orthorhombic V4SiC2 (Cmcm); r2SCAN; volume-specific absorption cross-section σ_abs/V of a small sphere in H₂O (400–700 nm) 14 μm²/μm³; volume-specific absorption cross-section σ_abs/V of a small sphere in H₂O (700–1350 nm) 4.2 μm²/μm³
tetragonal Co2Rh4GaAl (P4/mmm); r2SCAN; number of 3d electrons per cobalt atom in filled states 7.5; occupied Co 3d band centre relative to E_F -2.65 eV; number of 4d electrons per rhodium atom in filled states 8.4; occupied Rh 4d band centre relative to E_F -2.81 eV; number of 4s electrons per gallium atom in filled states 1.2; occupied Ga 4s band centre relative to E_F -7.27 eV
orthorhombic TlLa2CuS4 (Cmcm); r2SCAN+rVV10; average atomic basin volume of thallium from Bader analysis 30.7 Å³; average atomic basin volume of lanthanum from Bader analysis 20.9 Å³; average atomic basin volume of copper from Bader analysis 14.0 Å³; average atomic basin volume of sulfur from Bader analysis 29.5 Å³
monoclinic V3O4F2 (Pc); r2SCAN+U shifted to the HSE06 gap; RI at 589 nm (vibration direction 21° from a) 3.27; RI at 589 nm (47° from the c axis) 3.37; refractive index n along [010] at λ = 589 nm 3.56
rhombohedral CaTi4Te8 (R-3m); r2SCAN+rVV10; shear elastic modulus 19.4 GPa; Young's modulus 48.2 GPa; Poisson's ratio 0.25; theoretical density 5.41 g/cm3; bulk modulus under hydrostatic loading 29.6 GPa; universal anisotropy index A^U 1.2
monoclinic Ca8ZnSn2 (C2/m); r2SCAN; shortest Ca–Zn distance 3.13 Å; shortest Ca–Sn distance 3.18 Å
hexagonal GaAl2C (P6_3/mmc); HSE06; calculated energy band gap 0.00 eV
monoclinic Ce2NpHfN6 (P2_1/c); r2SCAN; zz component of the Hf electric-field-gradient tensor in its principal axis system 10.7 ×10²¹ V/m²; EFG asymmetry parameter η at the Hf site 0.84; magnitude of the Hf quadrupole coupling constant 871 MHz; highest nuclear quadrupole resonance frequency of hafnium 172 MHz
LaPd2Zn2 (C2/m); r2SCAN; real part of the relative permittivity at 633 nm -7.3; ε_2 at 633 nm 13
monoclinic CaMg4S5 (C2/m); r2SCAN; average atomic basin volume of calcium from Bader analysis 12.3 Å³; average atomic basin volume of magnesium from Bader analysis 5.8 Å³; average atomic basin volume of sulfur from Bader analysis 30.3 Å³
cubic Ba6Sr2RhPt (Fm-3m); r2SCAN; CIE L* 76; a* 6; CIELAB b* 4; C* value in CIELAB color space 7
orthorhombic W2NiRh (Pmm2); r2SCAN; density of states at the Fermi level with spin-orbit coupling 0.65 per eV per atom; cohesive energy per atom with spin-orbit coupling (SOC) 6.26 eV/atom